compound  space group  case  method  remark  result
OsSi  Pm-3m  free-standing 0.87 nm diameter [111] nanowire, 24 atoms per repeat, as Os12Si12  PBEsol on rescaled r²SCAN geometries  not checked against measurements  excess energy with respect to bulk at 0 K 0.935 eV per atom; energy relative to bulk, normalised to the nominal surface area (T = 0 K) 2.58 J m-2
hexagonal WC  P6̄m2  freestanding 3.06 nm (112̄0) film, number of atomic layers N = 21  DFT-r2SCAN  not checked against measurements; magnetic here, unlike the bulk, perhaps spuriously  excess energy with respect to bulk at 0 K 0.171 eV per atom; energy relative to bulk, normalised to the nominal surface area (T = 0 K) 4.00 J m-2
Al3Hf  I4/mmm  free-standing 0.62 nm diameter [100] nanowire, D022 structure, 7 atoms per repeat, as Al5Hf2  PBEsol on rescaled r²SCAN geometries  not checked against measurements; run without spin, though it may be magnetic  energy per atom relative to the bulk crystal at 0 K (excess atoms referenced to Hf metal) 1.454 eV per atom; nominal-area surface energy γ (0 K, excess atoms at the chemical potential of bulk Hf metal) 2.14 J m-2
hexagonal Al₃Ir  P6₃/mmc  freestanding 0.77 nm (0001) film, 6 atomic planes, both surfaces truncated at the Al plane 1.32 Å above the next Al/Ir plane  PBEsol on rescaled r²SCAN geometries  not checked against measurements  excess energy with respect to bulk at 0 K 0.393 eV per atom; energy relative to bulk, normalised to the nominal surface area (T = 0 K) 1.59 J m-2
tetragonal Al₃Zr  I4/mmm  freestanding 1.94 nm (001) film, D0_23 structure, 13-layer slab, both surfaces Al-terminated, cut plane 2.14 Å above the next mixed Al/Zr layer  DFT-r2SCAN  not checked against measurements  energy per atom relative to the bulk crystal at 0 K (excess atoms referenced to Al metal) 0.158 eV per atom; nominal-area surface energy γ (0 K, excess atoms at the chemical potential of bulk Al metal) 1.42 J m-2
Mo3Al  Pm-3n  free-standing 1.42 nm thick (100) film, 11 atomic layers, both faces Al/Mo-terminated  PBEsol on rescaled r²SCAN geometries  not checked against measurements  energy per atom relative to the bulk crystal at 0 K (excess atoms referenced to Al metal) 0.372 eV per atom; nominal-area surface energy γ (0 K, excess atoms at the chemical potential of bulk Al metal) 2.83 J m-2
RuAl  Pm-3m  free-standing 4.01 nm thick (110) film, 19 atomic layers  PBEsol on rescaled r²SCAN geometries  not checked against measurements  excess energy with respect to bulk at 0 K 0.105 eV per atom; energy relative to bulk, normalised to the nominal surface area (T = 0 K) 2.54 J m-2
cubic ScAl  Pm3̄m  freestanding 4.06 nm (110) film, number of atomic layers N = 17  DFT-r2SCAN  not checked against measurements  excess energy with respect to bulk at 0 K 0.080 eV per atom; energy relative to bulk, normalised to the nominal surface area (T = 0 K) 1.35 J m-2
hexagonal TaSi₂  P6₂22  freestanding 0.78 nm (101̄0) film, 11-layer slab, Si-terminated on both sides, outermost Si–Si interlayer spacing 0.66 Å before relaxation  DFT-r2SCAN  not checked against measurements  excess energy with respect to bulk at 0 K with diamond-cubic silicon as the reference for surplus atoms 0.476 eV per atom; E_excess/A_nominal at 0 K (surplus atoms vs. diamond Si) 2.07 J m-2
cubic PtAl₂  Fm3̄m  free-standing [110] NW (diameter 0.56 nm), 6 atoms per unit cell, composition Al₄Pt₂  RPBE on rescaled r²SCAN geometries  not checked against measurements; partly reconstructed from the ideal cut  excess energy with respect to bulk at 0 K 1.115 eV per atom; energy relative to bulk, normalised to the nominal surface area (T = 0 K) 1.42 J m-2
tetragonal MoSi₂  I4/mmm  free-standing [100] NW (diameter 2.04 nm), 78 atoms per unit cell, composition Mo₂₆Si₅₂  PBEsol on rescaled r²SCAN geometries  not checked against measurements  excess energy with respect to bulk at 0 K 0.460 eV per atom; energy relative to bulk, normalised to the nominal surface area (T = 0 K) 2.82 J m-2
tetragonal TiAl  P4/mmm  free-standing [110] NW (diameter 0.93 nm), Miller indices of the 4-atom cell, 12 atoms per periodic unit, composition Al₆Ti₆  RPBE on rescaled r²SCAN geometries  not checked against measurements  excess energy with respect to bulk at 0 K 0.816 eV per atom; energy relative to bulk, normalised to the nominal surface area (T = 0 K) 1.86 J m-2